Calculated properties

| Formula | Space group | Case | Method | Result |
|---|---|---|---|---|
| ordered Hf0.5Zr0.5Ge | Pmc21, No. 26 | - | v2-sregTM | density of states within about 0.2 eV of the Fermi energy 0.210 states/eV per atom |
| Nb-V-Mo compound Nb4V2Mo3 | P-3m1, No. 164 | (10-10) surface plane, film 3.9 angstroms in thickness | r2SCAN meta-GGA | density of states within about 0.2 eV of the Fermi energy 1.411 states/eV per atom |
| Hg-Tl compound HgTl | Pm-3m, No. 221 | (110) surface plane, film 13.3 angstroms in thickness | SG4 | density of states within about 0.2 eV of the Fermi energy 0.432 states/eV per atom |
| Pd-Ni compound PdNi6 | R-3m, No. 166 | (11-20) surface plane, film 3.8 angstroms in thickness | r2SCAN meta-GGA | density of states within about 0.2 eV of the Fermi energy 1.098 states/eV per atom; spin polarisation of the electronic states near the Fermi level -73.35 %; largest on-site spin moment 0.963 Bohr magnetons |